Computed values

1. HCOOH* → COOH* + H* step on ruthenium(0001) carrying 3.1 preadsorbed N,N'-dimethylacetamidinate (Me-amd) ligands per nm², 1.59 nm² cell, Me-amd: N,N'-dimethylacetamidinate: r2SCAN+rVV10//rev-vdW-DF2 (remark: the same calculation in rev-vdW-DF2 missed its lab check on clean surfaces' barriers; any barrier to entering the layer is left out) ETS − E(gas-phase reactant) -0.44 eV